Simulation summary

Fr₃CoO₃ [No. 11] by r2SCAN+U+rVV10 -> mean electron effective mass 7.80 m_e